| crystal | system | method | remark | E(-1/-2) − EV, with EV of amorphous ZrO2 [eV] |
|---|---|---|---|---|
| O_i near the a-ZrO2/a-Al2O3 interface | depth 0.2 Å in a-Al2O3 from interface 2, q = 0: 1 Al, 1 O and 2 Zr neighbours, q = -2: 2 Al and 1 Zr neighbours | r2SCAN | one site in one model; a metastable level in HSE06; the defect moves or rebonds away from this site; not converged with the cell's size; its depth differs with its charge; the same calculation in HSE06 missed its lab check | 1.05 |